Calculations on the (001) surface of Y2SnTe4 in C2/m (6.8 Å film) with DFT-r2SCAN yield a mean NN distance of 2.914 Å, a film thickness (nucleus to nucleus) of 6.067 Å and a separation of the closest pair of atoms of 2.804 Å.
Calculations on ordered AlP$_{0.25}$As$_{0.5}$Sb$_{0.25}$(100) in I-42m (8.6 Å film) with DFT-HSE06 yield a mean NN distance of 2.438 Å, a film thickness (nucleus to nucleus) of 6.654 Å and a separation of the closest pair of atoms of 2.380 Å.
With DFT-r2SCAN, we obtain for Hf$_{4}$NiSi(101) in P4/mcc (8.0 Å film) a mean NN distance of 2.631 Å, a film thickness (nucleus to nucleus) of 6.606 Å and a separation of the closest pair of atoms of 2.488 Å.
With DFT-r2SCAN, we obtain for Co$_{2}$Ag$_{2}$Cu(11-20) in R3m (4.0 Å film) a mean NN distance of 2.476 Å, a film thickness (nucleus to nucleus) of 2.951 Å and a separation of the closest pair of atoms of 2.109 Å.